Calculated properties

At the HSE level, GeSi6C (P3m1) (+1.5% biaxial strain in the (0001) plane, other dimensions held) (remark: without LO-TO splitting) shows a highest zone-center phonon of 652 cm⁻¹.